DFT results

1. amorphous ternary oxide containing gallium and zinc in a mole ratio of 1 to 2, O atom (bonded to 1 Ga and 3 Zn; 3.78 Å from the defect) at an O vacancy (charge 0; the missing O was bonded to 1 Ga and 3 Zn; nearest metals Ga at 1.4 Å, Zn at 2.0 Å, Zn at 2.4 Å, Zn at 2.5 Å and Ga at 3.4 Å): r2SCAN (remark: not checked against measurements; a learned potential made the glass; includes a lasting rearrangement of the glass; with the core hole its sign may differ) O 1s BE shift (initial state only) vs. mean O BE of the defect-free film 0.05 eV, initial-state chemical shift of the O 1s XPS binding energy from the same atom's defect-free value -0.40 eV
2. Si(OH)3–N(CH3)SiH3 + H2O (aqueous Si–N cleavage, SiCN cluster model), pure water, 3 explicit water molecules added, via the associative pathway: PBE0-D3(BJ)/SMD//B3LYP-D4 (remark: this method missed its lab check; in ωB97M-V/SMD it lies below a neighboring minimum, so is no barrier from that side) Gibbs free energy of the first transition state (Si-O bond formation) relative to the separated reactants at 25 °C 75.5 kJ/mol
3. Ru (space group P63/mmc, No. 194), substitutional-interstitial Mo-N pair (Mo on the Ru site), periodic simulation cell of 96 sites: r2SCAN (remark: not checked against measurements; only an order of magnitude, with no vibrational entropy) log10 of the equilibrium association constant K = [XY]/([X][Y]) in dilute solution at 100 °C (pair and free-solute concentrations per host atom) 6.5, log10 of the equilibrium association constant K = [XY]/([X][Y]) in dilute solution at 400 °C (pair and free-solute concentrations per host atom) 3.9
4. Ga-site-doped GaP (F-43m) with 7.7×10²⁰ Cd atoms per cm³ (3.12% of that sublattice), neutral dopants on a regular lattice, r2SCAN cell of the dopant-free crystal, SOC off: r2SCAN (remark: not checked against measurements) rms hole–impurity matrix element times supercell volume at momentum transfer 0.58 Å⁻¹, 0.27 eV from the band edge 81 eV Å³
5. (101) face of α-cristobalite (SiO2) bearing 4.9 single silanols (≡Si–OH) per square nanometre, reaction O-InMe2* + H → O-InMe* + CH4 (ligand's removal by a hydrogen atom; following O-H* + InMe3 → O-InMe2* + CH4; the grafted In is bonded to one O and one OH of the surface), simulation cell of area 1.63 nm²: HSE06-D3(BJ)//r²SCAN+rVV10 (remark: not checked against measurements; a lower path may exist; an electron probably moves, or a bond changes, on adsorption; the surface has already gained unpaired spins) transition-state energy above the adsorbed reactants 0.15 eV
6. wurtzite AlN (space group P63mc), Ni on Al's site, charge -1, spin 1, about Cs symmetry, nucleus: N with 3 Al at 1.85 Å and 1 Ni at 2.03 Å, 2.03 Å from the atom with the most spin: DD-PBE0 on HSE06 geometries isotropic ¹⁴N hfcc 7.36 MHz, dipolar hyperfine coupling T of ¹⁴N (A∥ = A_iso + 2T) 1.88 MHz, C_Q(¹⁴N) 0.63 MHz, net spin within the atom's Voronoi cell 0.064 electrons
7. diamond cubic Si (space group Fd-3m, No. 227), complex of a sulfur substitutional and a carbon substitutional, total magnetic moment 1 μB for q = +1 and 0 μB for q = 0: HISS (remark: such values missed their lab check) Franck–Condon relaxation energy in charge state +1 after a vertical transition from charge state 0 0.16 eV, Huang–Rhys S of the final charge state +1 after a vertical transition at the geometry of charge state 0 4.1, effective mode energy in charge state +1, one-dimensional +1/0 configuration coordinate 38 meV, Franck–Condon relaxation energy in charge state 0 after a vertical transition from charge state +1 0.16 eV, Huang–Rhys S of the final charge state 0 after a vertical transition at the geometry of charge state +1 3.9, effective mode energy in charge state 0, one-dimensional +1/0 configuration coordinate 41 meV
8. wurtzite CdSe, space group P6₃mc (No. 186), doped with I at 2.78% of the Se sites (4.9×10^20 cm^-3), periodically repeated neutral impurity, at the pure host's r2SCAN+rVV10 lattice constants, SOC not included: HSE06 on r²SCAN geometries (remark: this method missed its lab check) rigid-band blue shift of the absorption edge of the undoped host at the same electron density 1.262 eV, optical effective mass of the undoped host in the rigid-band approximation at the same electron concentration 0.315 mₑ, unscreened intraband plasma energy ħω_p of the dopant-free host with the Fermi level rigidly shifted to the same electron density 1.46 eV
9. bare (111) slab of bixbyite-phase Y2O3, C atom (in C5H7O2; bonded to H and 2 C) of reacted acetylacetone (enol) (split into C5H7O2 (on Y) and H (on O)), 0.52 nm⁻² coverage: PBEsol ΔSCF on r²SCAN+rVV10 geometries (remark: its lab check passed, but had no case like this; other products may be lower) C 1s core ionization energy (relative to the vacuum level of the surface with no adsorbate, calibrated using one experimental peak) 289.42 eV
10. CuI (space group F-43m, No. 216), under uniaxial tension along [100], all other stress components relaxed: PBEsol (remark: the same calculation in r2SCAN missed its lab check; in r2SCAN an instability sets in before the peak) ideal tensile strength σ_ideal at the first Cauchy stress maximum 16.0 GPa
11. reaction H2* → 2 H* on Al-terminated θ-CuAl2(001) precovered with 7.5 I per nm², A = 1.46 nm²: r²SCAN+rVV10//rev-vdW-DF2 (remark: the same calculation in rev-vdW-DF2 missed its lab check on clean surfaces' barriers; the surface itself rearranges; the layer rearranges into a higher form than its reference, and a lower one may exist; may include a further rebuilding of the surface) intrinsic activation energy of the surface step, from the adsorbed reactant 1.10 eV, transition-state energy relative to the separately adsorbed products 1.02 eV, E_a,app (from the gas-phase reactant) 1.05 eV, change in transition-state energy from the clean surface, with both energies relative to the gas 0.54 eV
12. free monolayer of h-BN, recoil ejection of N from the surface, kick 25° from the outward normal at a random open azimuth to the N atom, which has 3 N-B bonds to the surface and is outermost, 4.06 nm² cell at 0 K: r2SCAN mean N-B bond length between it and the substrate before the kick 1.44 Å, Bader charge on the kicked N atom before the kick -2.22 e, mean Bader charge on the bonded B neighbors before the kick 2.22 e